r²SCAN+D3(BJ) run on monoclinic TiVS4 (space group P2/m) finished: average volume per atom = 18.1 Å³/atom
r²SCAN+D3(BJ)-ATM run on tetragonal Li2InGaSe4 (space group I-4), on the lattice of Li2InGaS4 finished: calculated band gap = 2.84 eV
optB88-vdW run on tetragonal TiNbPd2 (space group P4/mmm) finished: average volume per atom = 16.0 Å³/atom
r2SCAN meta-GGA run on trigonal Ta2TiCo9 (space group P-3m1) finished: DOS within ~0.4 eV of E_F = 0.897 states/eV per atom
r2SCAN meta-GGA run on cubic CaAgAs (space group F-43m), on the lattice of CaAgSb finished: calculated band gap = 0.00 eV
r2SCAN meta-GGA run on vacancy-ordered double perovskite rubidium hexachlorostannate(IV) (space group Fm-3m), +2% uniaxial strain along [001], other dimensions held finished: static dielectric constant ε_0 = 6.8
DFT (PBEsol) run on pyrochlore lutetium dititanate, +0.5% biaxial strain in the (001) plane finished: total energy per atom referenced to zero strain = 0.703 meV/atom, mean in-plane stress (negative in compression) = 1.991 GPa
HSE06 hybrid DFT run on monoclinic GaAl2BSb4 (space group Pm) finished: polycrystalline longitudinal sound velocity = 4.866 km/s, shear sound speed (polycrystalline) = 2.862 km/s, elastic Debye temperature θ_D = 318.5 K
HISS run on Hf2ZrIn (space group P4/mmm) finished: calculated band gap = 0.00 eV
r2SCAN meta-GGA run on Li2BeSiSe4 (space group I-4) finished: effective mass of electrons = 0.41 mₑ
DD-r²SCANH run on trigonal Ag2NaTa3O9 (space group P-3m1) finished: calculated band gap = 4.07 eV
SCAN+rVV10 run on monoclinic AgLiMgO2 (space group C2/m) (remark: doubtful: it includes the strain energy of another functional's geometry) finished: E_f = -1.70 eV per atom
PET-OMAD-S+D3(BJ) (machine-learned potential) run on triclinic MgGaAlSeS2Te (space group P1) finished: average volume per atom = 23.7 Å³/atom
DFT (PBEsol) run on cubic HfPdCuIn (space group F-43m), +4.5% biaxial strain in the (110) plane, other dimensions held (remark: without LO-TO splitting) finished: highest Γ-point phonon frequency = 144 cm⁻¹
PET-OMat-S (machine-learned potential) run on tetragonal ordered MnIn0.5Al0.5 (space group P4/mmm) finished: average volume per atom = 15.1 Å³/atom
DFT (PBEsol) run on defect stannite zinc selenogallate finished: maximum zone-centre phonon frequency ω_max of the modelled cell = 267.9 cm⁻¹
PET-OMat-S (machine-learned potential) run on cubic Ca2PdPt (space group Fm-3m) finished: average volume per atom = 21.7 Å³/atom
HSE06 hybrid DFT run on hexagonal Zr2Te (space group P63/mmc), on the lattice of Zr2Se finished: wavenumber of the lowest-lying optical phonon at the Brillouin zone centre (negative if imaginary) = 81.38 cm⁻¹
HSE06 hybrid DFT run on zinc blende cadmium(II) selenide (space group F-43m), -1.2% biaxial strain in the (110) plane finished: calculated E_g (direct) = 1.489 eV [expt.: unstrained CdSe (zincblende, F-43m): band gap = 1.67 eV]
r2SCAN meta-GGA run on HgPb3S2Se2 (space group Pmm2) (remark: without LO-TO splitting) finished: highest Γ-point phonon frequency = 196 cm⁻¹
MS-PBEl run on tetragonal Au2CuAl (space group P4/mmm) finished: DOS within ~0.2 eV of E_F = 0.267 states/eV per atom, ⟨v_F⟩ = 10.94 10⁵ m/s
optB88-vdW run on WRu3Ge4 (space group R3) finished: DOS within ~0.2 eV of E_F = 0.744 states/eV per atom
r²SCAN-L run on BaSr2SnN (space group P4/mmm) finished: DOS within ~0.2 eV of E_F = 1.079 states/eV per atom
HSE06 hybrid DFT run on tetragonal Cs2SiCl5I (space group I4mm) finished: calculated band gap = 3.42 eV